{"compound": "YPt5Al2", "space_group": "I4/mmm", "system": "paired Al-on-Pt and Pt-on-Al antisites, charge: 0", "method": "DFT-r2SCAN", "energy to exchange two nearby atoms [eV]": 2.63}
{"compound": "CaSnO3", "space_group": "Pnma", "system": "Ca and Sn on each other's sites, charge: 0", "method": "DFT-r2SCAN", "energy to exchange two nearby atoms [eV]": 2.33}
{"compound": "Cu8Ge", "space_group": "I4/mmm", "system": "paired Cu-on-Ge and Ge-on-Cu antisites, charge: 0", "method": "DFT-r2SCAN", "energy to exchange two nearby atoms [eV]": -0.01}
{"compound": "FeB4", "space_group": "Pnnm", "system": "paired B-on-Fe and Fe-on-B antisites, charge: 0", "method": "DFT-r2SCAN", "energy to exchange two nearby atoms [eV]": 3.16}
{"compound": "hexagonal UPt3", "system": "paired Pt-on-U and U-on-Pt antisites, charge: 0", "method": "DFT-r2SCAN", "energy to exchange two nearby atoms [eV]": 3.64}
{"compound": "NbW5Mo4", "space_group": "P4/mmm", "system": "paired Nb-on-W and W-on-Nb antisites, charge: 0", "method": "DFT-r2SCAN", "energy to exchange two nearby atoms [eV]": -0.33}
{"compound": "Ta6S", "space_group": "P-1", "system": "paired S-on-Ta and Ta-on-S antisites, charge: 0", "method": "DFT-r2SCAN", "energy to exchange two nearby atoms [eV]": 2.49}
{"compound": "Zr5GeSb3", "space_group": "P6_3/mcm", "system": "paired Ge-on-Sb and Sb-on-Ge antisites, charge: 0", "method": "DFT-r2SCAN", "energy to exchange two nearby atoms [eV]": 1.09}
{"compound": "YMoC2", "space_group": "Pnma", "system": "Mo and Y on each other's sites, charge: 0", "method": "DFT-r2SCAN", "energy to exchange two nearby atoms [eV]": 3.45}
{"compound": "PdGeS3", "space_group": "C2/m", "system": "Ge and Pd on each other's sites, charge: 0", "method": "r2SCAN+rVV10", "energy to exchange two nearby atoms [eV]": 2.84}
{"compound": "C14H20N2NaO2P", "space_group": "Cc", "system": "N and O on each other's sites, charge: 0", "method": "r2SCAN+rVV10", "energy to exchange two nearby atoms [eV]": 1.08}
{"compound": "HfCuSi2", "space_group": "P4/nmm", "system": "paired Cu-on-Si and Si-on-Cu antisites, charge: 0", "method": "DFT-r2SCAN", "energy to exchange two nearby atoms [eV]": 1.21}
{"compound": "TiVO3", "space_group": "R-3", "system": "paired Ti-on-V and V-on-Ti antisites, charge: 0", "method": "r2SCAN+U", "energy to exchange two nearby atoms [eV]": 0.78}
{"compound": "Y2Rh4GaSi3", "space_group": "P-4m2", "system": "paired Ga-on-Si and Si-on-Ga antisites, charge: 0", "method": "DFT-r2SCAN", "energy to exchange two nearby atoms [eV]": -0.14}
{"compound": "LiNbO2", "space_group": "P6_3/mmc", "system": "paired Li-on-Nb and Nb-on-Li antisites, charge: 0", "method": "DFT-r2SCAN", "energy to exchange two nearby atoms [eV]": 4.99}
{"compound": "L21 Co2MnAl", "system": "paired Co-on-Mn and Mn-on-Co antisites, charge: 0", "method": "DFT-r2SCAN", "energy to exchange two nearby atoms [eV]": 0.04}
{"compound": "TaNiGe", "space_group": "Pnma", "system": "paired Ge-on-Ni and Ni-on-Ge antisites, charge: 0", "method": "DFT-r2SCAN", "energy to exchange two nearby atoms [eV]": 2.27}
{"compound": "NaLa(SO4)2", "space_group": "P-1", "system": "paired La-on-Na and Na-on-La antisites, charge: 0", "method": "DFT-r2SCAN", "energy to exchange two nearby atoms [eV]": 0.68}
{"compound": "Hf2TiO6", "space_group": "P4_2/mnm", "system": "paired Hf-on-Ti and Ti-on-Hf antisites, charge: 0", "method": "DFT-r2SCAN", "energy to exchange two nearby atoms [eV]": 0.01}
{"compound": "Sr4In2N", "space_group": "I4_1/amd", "system": "paired In-on-Sr and Sr-on-In antisites, charge: 0", "method": "DFT-r2SCAN", "energy to exchange two nearby atoms [eV]": 2.50}
{"compound": "CsCl-type MnRh", "system": "paired Mn-on-Rh and Rh-on-Mn antisites, charge: 0", "method": "DFT-r2SCAN", "energy to exchange two nearby atoms [eV]": 1.78}
{"compound": "La2Ru3Ge5", "space_group": "Ibam", "system": "paired Ge-on-Ru and Ru-on-Ge antisites, charge: 0", "method": "DFT-r2SCAN", "energy to exchange two nearby atoms [eV]": 1.85}
{"compound": "Co2PdTa4Se12", "space_group": "C2/m", "system": "Co and Pd on each other's sites, charge: 0", "method": "r2SCAN+rVV10", "energy to exchange two nearby atoms [eV]": 0.90}
{"compound": "pyrochlore Ca2Ru2O7", "system": "paired Ca-on-Ru and Ru-on-Ca antisites, charge: 0", "method": "DFT-r2SCAN", "energy to exchange two nearby atoms [eV]": 1.66}
{"compound": "stannite Cu2CdGeSe4", "space_group": "I-42m", "system": "Cd and Cu on each other's sites, charge: 0", "method": "DFT-r2SCAN", "energy to exchange two nearby atoms [eV]": 0.30}
{"compound": "Nb2O2(Se2O5)(SeO3)2", "space_group": "Pc", "system": "O and Se on each other's sites, charge: 0", "method": "DFT-r2SCAN", "remark": "ends as another defect, in which an exchanged atom lies far from the site that it was given", "energy to exchange two nearby atoms [eV]": 3.64}
{"compound": "Co5Ir3", "space_group": "C2/c", "system": "paired Co-on-Ir and Ir-on-Co antisites, charge: 0", "method": "DFT-r2SCAN", "energy to exchange two nearby atoms [eV]": -0.08}
{"compound": "Au2Al", "space_group": "Pnma", "system": "paired Al-on-Au and Au-on-Al antisites, charge: 0", "method": "DFT-r2SCAN", "energy to exchange two nearby atoms [eV]": 1.05}
{"compound": "V3Sn", "space_group": "Pm-3n", "system": "paired Sn-on-V and V-on-Sn antisites, charge: 0", "method": "DFT-r2SCAN", "energy to exchange two nearby atoms [eV]": 1.96}
{"compound": "Ag3In2(PO4)3", "space_group": "C2/c", "system": "Ag and In on each other's sites, charge: 0", "method": "DFT-r2SCAN", "energy to exchange two nearby atoms [eV]": 0.64}
{"compound": "YBiO2F2", "space_group": "P-4m2", "system": "Bi and Y on each other's sites, charge: 0", "method": "DFT-r2SCAN", "energy to exchange two nearby atoms [eV]": 0.12}
{"compound": "Sc2WO6", "space_group": "P4_2/mnm", "system": "paired Sc-on-W and W-on-Sc antisites, charge: 0", "method": "DFT-r2SCAN", "energy to exchange two nearby atoms [eV]": 0.93}